First-principles data

RhMnCsCl6 (P312); r2SCAN + SOC; magnetic anisotropy constant 0.012 MJ/m³; magnetic anisotropy energy 0.019 meV per magnetic atom; spin magnetisation 0.22 T
MgV2O6 (magnesium metavanadate) (C2/m); r2SCAN meta-GGA; bulk modulus 40 GPa
AlHf4Si4 (C2/m); r2SCAN meta-GGA; elastic constant (C46) 6.0 GPa
Co2GdSiC (Cmcm); r2SCAN meta-GGA; field gradient Vzz (Gd) -7.13 ×10²¹ V/m²; field gradient's asymmetry (Gd) 0.57; quadrupole coupling size (Gd) 219 MHz; highest NQR line (Gd) 115 MHz; field gradient Vzz (Co) 4.29 ×10²¹ V/m²; field gradient's asymmetry (Co) 0.23
AlZn5Ni6 (P2/m); r2SCAN meta-GGA; bulk modulus 171 GPa
MoWTe3Se (P-6m2); r2SCAN+rVV10; electron effective mass 0.68 m_e
IrRh3K4S8 (R-3m); r2SCAN shifted to the HSE06 gap; calculated onset above band gap 0.13 eV; onset of direct absorption at 10 per μm 2.56 eV; direct absorption at 589 nm 0.00 per μm; efficiency of an ideal solar cell 0.5 μm thick by direct absorption 17.1 %
Pt2PdMn (P4/mmm); r2SCAN meta-GGA; plasma frequency 6.27 eV; rms Fermi velocity 5.33 ×10⁵ m/s; resistivity times mean free path 7.75 ×10⁻¹⁶ Ω m²; lowest plasma frequency 5.84 eV; highest plasma frequency 6.47 eV; resistivity times mean free path along best axis 7.41 ×10⁻¹⁶ Ω m²
ScRb6Se4 (P63mc); r2SCAN+rVV10; nearest neighbours (Sc–Se) 2.57 Å; nearest neighbours (Rb–Se) 3.48 Å
Fe2Pt9Zn (P4/mmm); r2SCAN meta-GGA; elastic constant (C11) 336 GPa; elastic constant (C12) 199 GPa; elastic constant (C13) 201 GPa; elastic constant (C33) 333 GPa; elastic constant (C44) 113 GPa; elastic constant (C66) 117 GPa
CoCa2SbO6 (P21/c); r2SCAN+U; electron effective mass 17.00 m_e
VHBrCl6 (P1); r2SCAN+rVV10 shifted to the HSE06 gap; calculated onset above band gap 0.11 eV; onset of direct absorption at 10 per μm 2.45 eV; direct absorption at 589 nm 0.00 per μm; efficiency of an ideal solar cell 0.5 μm thick by direct absorption 9.0 %
SrCaCuO3 (C2/m); r2SCAN shifted to the HSE06 gap; refractive index at long wavelengths 2.12; electronic permittivity 4.48; refractive index at 589 nm 2.25; birefringence at long wavelengths 0.610; birefringence at 589 nm 0.856; onset of direct absorption at 1 per μm 3.50 eV
ULa2Rb2Se6 (C2/m); r2SCAN+rVV10; sizes of spin moments (with spin-orbit coupling, U) 1.86 μB
Au6Nb2Hf (R-3m); r2SCAN meta-GGA; mean Bader basin volume (Hf) 13.6 Å³; mean Bader basin volume (Nb) 14.5 Å³; mean Bader basin volume (Au) 19.2 Å³
MnFe6Ge (P-6m2); r2SCAN meta-GGA; electrons per atom (filled shells, Mn 3d) 5.5; band centre from the Fermi level (filled shells, Mn 3d) -3.80 eV; electrons per atom (filled shells, Fe 3d) 6.8; band centre from the Fermi level (filled shells, Fe 3d) -2.59 eV; electrons per atom (filled shells, Ge 4s) 1.5; band centre from the Fermi level (filled shells, Ge 4s) -9.93 eV
GaFeMn2 (P4/mmm); r2SCAN meta-GGA; log moment slope with log volume 0.94; hydrostatic bulk modulus 97.2 GPa
Au6MgCa (P4/mmm); r2SCAN meta-GGA; states at the Fermi level 0.33 per eV per atom
GaZr2Sc (P4/mmm); r2SCAN meta-GGA; permittivity at 633 nm (ε1) -11; permittivity at 633 nm (ε2) 26
Ti2Co3Al (Cmmm); r2SCAN meta-GGA; log moment slope with log volume 2.03; hydrostatic bulk modulus 172 GPa
SnLa6Se5 (C2/m); r2SCAN+rVV10; states at the Fermi level 0.47 per eV per atom
AmCuFrS3 (Cmcm); r2SCAN+rVV10; states at Fermi level with spin-orbit coupling 0.45 per eV per atom
Pb2LiBrCl4 (C2/m); r2SCAN+rVV10; distance to the next valence band 0.46 eV
K3GaTe3 (P21/c); r2SCAN+rVV10; field gradient Vzz (Ga) 4.05 ×10²¹ V/m²; field gradient's asymmetry (Ga) 0.59; quadrupole coupling size (Ga) 16.8 MHz; highest NQR line (Ga) 8.85 MHz
BiCr2GeO8 (Cmmm); r2SCAN+U; states at the Fermi level 0.24 per eV per atom
GaKSe3 (P1); r2SCAN+rVV10; distance to the next valence band 0.21 eV
C15H14O4 (P-1); r2SCAN+rVV10; mean Bader charge (C) 0.15 e; mean Bader charge (H) 0.19 e; mean Bader charge (O) -1.24 e
rock-salt tin telluride; r2SCAN+rVV10; colour CIELAB (L*) 89; colour CIELAB (a*) 7; colour CIELAB (b*) 0.00; colour CIELAB (C*) 7
IrBa4I2Br (P2/m); r2SCAN+rVV10; absorption of a small sphere in water (400 to 700 nm) 11 μm²/μm³; absorption of a small sphere in water (700 to 1350 nm) 12 μm²/μm³
MgCoIrAl (F-43m); r2SCAN meta-GGA; states at Fermi level with spin-orbit coupling 0.27 per eV per atom; cohesive energy with spin-orbit coupling 4.55 eV/atom
La7SnCl12 (R-3); r2SCAN+rVV10; field gradient Vzz (Sn) 5.15 ×10²¹ V/m²; field gradient's asymmetry (Sn) 0.00
Al9Pd3Sr2 (C2/c); r2SCAN meta-GGA; field gradient Vzz (Sr) 0.47 ×10²¹ V/m²; field gradient's asymmetry (Sr) 0.67; quadrupole coupling size (Sr) 3.48 MHz; highest NQR line (Sr) 0.559 MHz